Calculated properties

According to AFQMC on cohesion (against r²SCAN), Na2Pb2Ge2O7 [P-3] has a ΔE_coh (AFQMC − DFT) of 0.09 eV atom⁻¹.

According to AFQMC on cohesion (against r²SCAN), BaZn2O3 [Immm, no. 71] has a ΔE_coh (AFQMC − DFT) of -0.04 eV atom⁻¹.

According to AFQMC on cohesion (against r²SCAN), BiPO4 [P2_1/m, no. 11] has a ΔE_coh (AFQMC − DFT) of -0.01 eV atom⁻¹.

At the AFQMC on cohesion (against r²SCAN) level, rock-salt YN shows a ΔE_coh (AFQMC − DFT) of 0.09 eV atom⁻¹.